Simulation summary

| Formula | Case | Method | Remark | Result |
|---|---|---|---|---|
| (111) face of TiN with NH filling all positions of the missing next nitrogen layer | Ti atom (in Cl3Ti; bonded to 3 Cl, and to 3 N of the surface) of the adsorbed product of the step N-H* + TiCl4 → N-TiCl3* + HCl, 1.08 nm⁻² coverage | r²SCAN ΔSCF on r²SCAN+rVV10 geometries | not checked against measurements; an idealized termination; the product may have lower forms; less sure for a transition metal in a compound | work-function-corrected Ti 2p3/2 binding energy shift vs. Ti with 4 bonded Cl neighbours in TiCl4 vapour (Φ of the adsorbate-free surface added) -6.64 eV; initial-state contribution to ΔCEBE(Ti 2p3/2) w.r.t. Ti bonded to 4 Cl in an isolated TiCl4 molecule, with the work function φ of the adsorbate-free slab added -3.11 eV; relaxation contribution to the Ti 2p3/2 chemical shift relative to Ti bonded to 4 Cl in the free TiCl4 molecule, after addition of the adsorbate-free substrate's work function -3.53 eV |
| clean C54-TiSi2(001) | surface Ti atom (bonded to 7 Si, and to C of the adsorbate; level with the adsorbate-free surface's top heavy atom) beside intact adsorbed SiMe3(NHSiMe3), 0.64 nm⁻² coverage | PBEsol ΔSCF on r²SCAN+rVV10 geometries | its lab check passed, but had no case like this; the thin slab distorts; the surface is metastable, as it has a lower form; a bond of the surface opens | Ti 2p3/2 binding energy shift relative to the substrate peak 0.53 eV |
| β-Si3N4(0001) with 6.0 NH2 and 6.0 NH per nm² | Ti atom (in C6H23HfN6Ti; bonded to 5 N) of the adsorbed product of the step Hf-N-H* + Ti(NMe2)4 → Hf-N-Ti(NMe2)3* + HNMe2 (earlier: HfCl4 binds at N-H and loses Cl as HCl, then NH3 replaces the grafted group's Cl with NH2, releasing HCl (three times)), coverage 0.67 per nm² | PBEsol ΔSCF on r²SCAN+rVV10 geometries | not checked against measurements; the product may have lower forms; less sure for a transition metal in a compound | core-level Ti 2p3/2 binding-energy shift (relative to Ti bonded to 4 N in gaseous Ti(NMe2)4) -1.52 eV |
| surface-hydroxylated anatase TiO2(001) (4.7 OH_t/nm²) | surface Ti atom (bonded to 5 O, and to S of the adsorbate; 1.6 Å below the adsorbate-free surface's top heavy atom) beside intact adsorbed EtSH, 0.78 nm⁻² coverage | r²SCAN ΔSCF on r²SCAN+rVV10 geometries | its lab check passed, but had no case like this; the real surface's full reconstruction is left out; less sure for a transition metal in a compound | Ti 2p3/2 binding energy shift relative to the substrate peak -0.21 eV; Ti 2p3/2 core-level shift excluding final-state screening, relative to the same line of the substrate -0.26 eV; screening component of the substrate-referenced titanium 2p3/2 binding-energy shift 0.05 eV |
| hydroxylated α-Al2O3(0001) slab carrying 15.3 bridging OH groups per square nanometer of surface | Ti atom (in Cl3Ti; bonded to 3 Cl, and to 3 O of the surface) of the adsorbed product of the step O-H* + TiCl4 → O-TiCl3* + HCl, 0.73 nm⁻² coverage | PBEsol ΔSCF on r²SCAN+rVV10 geometries | not checked against measurements; the product may have lower forms; less sure, as electrons probably drifted into a level that the hole pulls down; less sure for a transition metal in a compound | Ti 2p3/2 binding energy shift relative to Ti bonded to 4 Cl in gas-phase TiCl4 -3.01 eV |
| bare Ru(0001) surface | Ti atom (in C4H12N2Ti; bonded to 2 N, and to 4 Ru of the surface) of the adsorbed product of the step Ti(NMe2)3* → Ti(NMe2)2* + NMe2* (earlier: Ti(NMe2)4 dissociates at its bond to NMe2), 0.99 nm⁻² coverage | RPBE ΔSCF on r²SCAN+rVV10 geometries | not checked against measurements; the product may have lower forms; less sure for a transition metal in a compound | core-level Ti 2p3/2 binding-energy shift (relative to Ti bonded to 4 N in gaseous Ti(NMe2)4, after adding the adsorbate-free surface's work function) -1.31 eV |
| bare Mo(110) surface | Ti atom (bonded to 4 N, and to Mo of the surface) of intact adsorbed Ti(NMe2)4, 0.89 nm⁻² coverage | PBEsol ΔSCF on r²SCAN+rVV10 geometries | not checked against measurements; less sure for a transition metal in a compound | core-level Ti 2p3/2 binding-energy shift (relative to Ti bonded to 4 N in gaseous Ti(NMe2)4, after adding the adsorbate-free surface's work function) -0.83 eV |
| pristine NiAl (110) facet | Ti atom (bonded to 4 N, and to 2 Ni of the surface) of intact adsorbed Ti(NMe2)4, 1.08 nm⁻² coverage | PBEsol ΔSCF on r²SCAN+rVV10 geometries | not checked against measurements; less sure for a transition metal in a compound | core-level Ti 2p3/2 binding-energy shift (relative to Ti bonded to 4 N in gaseous Ti(NMe2)4, after adding the adsorbate-free surface's work function) -0.29 eV |